Computed values

Compound	Case	Functional	Remark	Result
Si-terminated bare CoSi2(111) surface (outermost trilayer Si-Co-Si)	surface Co atom (bonded to 7 Si, and to Ga of the adsorbate; 0.6 Å below the adsorbate-free surface's top heavy atom) beside reacted GaCl3 (split into Cl2Ga (on Co and Si) and Cl (on Co and Si)), at a coverage of 0.91/nm²	PBEsol ΔSCF on r2SCAN+rVV10 geometries	its lab check passed, but had no case like this; its calibration, in a metal, may not carry over; other products may be lower	Co 2p3/2 BE (vs. EF, one-point calibration to experiment) 778.54 eV
clean Pd(111) surface	Co atom (in C6H5CoO; bonded to 6 C, and to 2 Pd of the surface) of the adsorbed product of the step CoCp(CO)2 → Co(C5H5)(CO)* + CO*, at a coverage of 0.95/nm²	RPBE ΔSCF on r2SCAN+rVV10 geometries	its lab check passed, but had no case like this; may be in another magnetic state; its calibration, in a metal, may not carry over; the product may have lower forms; less sure for a transition metal in a compound	Co 2p3/2 BE (vs. EF, one-point calibration to experiment) 778.53 eV
clean Co(0001) surface	surface Co atom (bonded to H and 9 Co, and to Si of the adsorbate; 0.1 Å above the adsorbate-free surface's top heavy atom) beside the adsorbed product of the step SiH2Cl* → SiH2* + Cl* (earlier: SiH2Cl2 dissociates at its bond to Cl), at a coverage of 1.19/nm²	r2SCAN ΔSCF on r2SCAN+rVV10 geometries	its lab check passed, but had no case like this; its calibration, in a metal, may not carry over; the product may have lower forms; about the mean of a spin-split line	Co 2p3/2 BE (vs. EF, one-point calibration to experiment) 778.40 eV
bare AlN(10-10)	Co atom (in C12H10Co2O6; bonded to 5 C, and to Al of the surface) of reacted dicobalt hexacarbonyl tert-butylacetylene (rearranged), coverage 0.59 per nm²	PBEsol ΔSCF on r2SCAN+rVV10 geometries	its lab check passed, but had no case like this; its calibration, in a metal, may not carry over; other products may be lower; less sure, as electrons probably drifted into a level that the hole pulls down; less sure for a transition metal in a compound	Co 2p3/2 core-level binding energy (CLBE, from the surface's pre-adsorption vacuum level, aligned to one measured peak) 785.74 eV
hydroxyl-terminated α-Al2O3(0001) at a bridging OH coverage of 15.3 nm⁻²	Co atom (in a molecule with no bond to the surface; bonded to 7 C) of intact adsorbed CoCp(CO)2, at a coverage of 0.73/nm²	PBEsol ΔSCF on r2SCAN+rVV10 geometries	its lab check passed, but had no case like this; its calibration, in a metal, may not carry over; less sure for a transition metal in a compound	Co 2p3/2 core-level binding energy (CLBE, from the surface's pre-adsorption vacuum level, aligned to one measured peak) 785.69 eV